According to DFT-r2SCAN, Pb2BiIn3S8 [C2/m] has a net magnetic moment μ of 0.0 μB/atom.
According to r2SCAN+rVV10, Hg3Mo8Se16 [P-3m1] has a calculated density of 7.21 g/cm³, an energy relative to the most stable decomposition products of 25 meV per atom and a cohesion energy of 4.11 eV per atom.
At the r2SCAN, at 300 K with vibrations level, MnCrSe2 [C2/m] shows an equilibrium volume at 300 K (r2SCAN + phonons) of 20.13 Å3/atom.
At the DFT-r2SCAN level, TiSnF6 [C2] shows a net magnetic moment μ of 0.0 μB/atom.
At the DFT-r2SCAN level, K5Sr2O2 [I-42m] shows an attenuation length at a wavelength of 30.4 nm from time-dependent DFT of 57.9 nm, an attenuation length at a wavelength of 58.4 nm from time-dependent DFT of 30.6 nm, a reflectance at a wavelength of 30.4 nm from time-dependent density functional theory of 0.29 % and a reflectance at a wavelength of 58.4 nm from time-dependent density functional theory of 0.80 %.
At the HSE06 with spin-orbit coupling where it matters, over all directions level, Ba3Mg2Cd4As6 [I4/mmm] (carriers: both) shows an effective mass of electrons of 0.31 m0.
According to strained cells' levels (r2SCAN, without spin-orbit coupling), Zn2Sb3As [P4_1] (temperature: 900, bands: hse06, carriers: electrons, doping: 19) has a conduction-band deformation potential of 2.4 eV.
At the DFT-r2SCAN level, PbSnGeTe3 [Cm] shows a net magnetic moment μ of 0.0 μB/atom.
According to isotropic Eliashberg theory in r2SCAN, Cu4AgBe3 [P4/mmm] (spin-orbit: if heavy) has a T_c (iso. Eliashberg, r2SCAN, incl. any SOC correction) of 0.0 K.
At the DFT-HSE06 level, BiSeCl [Pnma] shows a calculated band gap E_g of 2.4 eV.
At the DFT-r2SCAN level, BaNi3P7 [R3m] (spin-unpolarized) shows an enthalpy of formation of -0.3 eV per atom.
According to Boltzmann equation in r2SCAN+rVV10, Ca3AlSb3 [Pnma] has a fractional contribution of intermode tunnelling to κ_ph at T = 300 K from the phonon Boltzmann equation in r2SCAN of 8.48 %, a lattice thermal conductivity anisotropy ratio κ_max/κ_min at 300 K (BTE, r2SCAN) of 2.38, a minimum principal component of κ_ph(300 K) from the BTE at the r²SCAN level of 1.17 W/(m K), an average frequency-normalised phonon linewidth at 300 K (Boltzmann transport, r2SCAN) of 1.61 % and a lattice thermal conductivity (κ_xx + κ_yy + κ_zz)/3 at 300 K (r2SCAN, BTE) of 1.91 W/(m K).
At the DFT-r2SCAN level, ScRh3Ga2 [Cmmm] shows an enthalpy of formation of -0.9 eV per atom.
At the DFT-r2SCAN level, TlBiTiSnO6 [R3m] shows a calculated density of 8.20 g/cm³, an energy relative to the most stable decomposition products of 96 meV per atom and a cohesion energy of 4.86 eV per atom.
According to DFT-HSE06, BaBi4Sn4O15 [Cmc2_1] has a calculated smallest direct gap of 2.40 eV.
At the DFT-r2SCAN level, the (010) surface of RuSb2S [P21/c] shows a surface energy σ of 0.6 J/m2.